First-principles data

[harmonic transition-state theory on rev-vdW-DF2] (CH3)3CNH2* → CH3C(CH2)(CH3)NH2* + H* on Ir(111) already carrying 7.8 × 10¹⁴ NH/cm², supercell area of 1.03 nm² (remark: this method missed its lab check on clean surfaces' barriers; the layer has a lower arrangement that the search missed; the barrier may be too high, as the path starts above the reactants' lowest state; the layer rearranges into a higher form than its reference, and a lower one may exist; may be too fast, as any rise to the separated fragments isn't counted): log10 of the rate constant of the forward reaction in s⁻¹ at 200 °C = -3.9, log10 of the rate constant of the forward reaction in s⁻¹ at 300 °C = -1.1, log10 of the rate constant of the forward reaction in s⁻¹ at 400 °C = 0.9, common logarithm of the reaction probability per surface collision from the gas phase at 300 °C, layer blocking not included = -12.6